When silicon phosphide (space group P6_3/mmc) is calculated with HSE06 with spin-orbit coupling where it matters, at 300 K, the HSE06 electron DOS mass is 1.60 m_0.